Calculated properties

Ga₂MgO₄ [Pnma], shear strain of +3.38% between the [100] and [010] directions; HSE06; theoretical smallest direct gap 4.922 eV
Pd2NiIn [P4/mmm]; WC; longitudinal speed of sound in a polycrystal 4.825 km/s; transverse speed of sound in a polycrystal 2.346 km/s; elastic Debye temperature 318.8 K